At the r²SCAN level, orthorhombic LaCo2P (Cmmm, No. 65) (AFM, alternating (100) planes) shows a net spin moment of 0.00 μB/atom.